1. NaNdSe$_2$ (R$\bar{3}$m, No. 166): DFT-PBEsol lattice constant a 4.224 Å, lattice constant c 20.42 Å, density 5.134 g/cm³, mean distance to the nearest neighbour 2.943 Å [experimental value: a = 4.25, c = 20.82 Å (α-NaFeO2 type, hexagonal axes)]
2. Pb2ZnSnTe4 (P4/mmm), at 1 GPa: DFT-r2SCAN lattice constant a 4.470 Å, lattice constant c 12.46 Å, density 7.397 g/cm³, mean distance to the nearest neighbour 3.009 Å, shortest distance from Pb to its first shell of neighbours 3.043 Å, longest distance from Pb to its first shell of neighbours 3.186 Å
3. ZnSnSCl2 (Cmcm), -0.8% uniaxial strain along [001]: r2SCAN+rVV10 lattice constant a 3.819 Å, lattice constant b 12.90 Å, lattice constant c 9.045 Å, density 4.277 g/cm³, mean distance to the nearest neighbour 2.512 Å, shortest distance from Sn to its first shell of neighbours 2.634 Å
4. In$_3$Al$_2$GaN$_5$As (Cm, No. 8), [010] axis strained uniaxially by -0.5%: DFT-r2SCAN lattice constant a 13.07 Å, lattice constant b 3.387 Å, lattice constant c 8.330 Å, density 5.770 g/cm³, mean distance to the nearest neighbour 2.037 Å, shortest distance from Ga to its first shell of neighbours 2.034 Å
5. KMnCl3 (Pm-3m): DFT-HSE06 lattice constant a 5.040 Å, density 2.599 g/cm³, mean distance to the nearest neighbour 2.729 Å, shortest distance from Cl to its first shell of neighbours 2.520 Å, longest distance from Cl to its first shell of neighbours 2.520 Å [experimental value: KMnCl3 (tetragonal perovskite): density 2.67 g/cm³ (flotation in toluene)]
6. HfTi$_2$PdNi$_3$P$_4$ (Pm, No. 6), under biaxial strain of -2% in the (001) plane: DFT-r2SCAN lattice constant a 6.030 Å, lattice constant b 3.550 Å, lattice constant c 7.095 Å, density 7.441 g/cm³, mean distance to the nearest neighbour 2.323 Å, shortest distance from Pd to its first shell of neighbours 2.317 Å
7. EuSe2 (P4/nmm): DFT-PBEsol lattice constant a 4.027 Å, lattice constant c 8.581 Å, density 7.394 g/cm³, mean distance to the nearest neighbour 2.902 Å, shortest distance from Eu to another atom 2.929 Å
8. Lu$_3$NiGa$_2$Al$_3$ (P$\bar{6}$2m, No. 189): DFT-r2SCAN lattice constant a 6.755 Å, lattice constant c 4.163 Å, density 8.114 g/cm³, mean distance to the nearest neighbour 2.674 Å